Calculated properties

Formula	Symmetry	Theory	rms vibrational amplitude of In in the a direction at 298 K [Å]	b-axis RMS displacement of In at 298 K [Å]	rms displacement of In along c at 298 K [Å]	rms vibrational amplitude of H in the a direction at 298 K [Å]	b-axis RMS displacement of H at 298 K [Å]	rms displacement of H along c at 298 K [Å]
monoclinic InPO$_4$·2H$_2$O	P2$_1$/c, #14	r²SCAN	0.082	0.080	0.088	0.153	0.176	0.182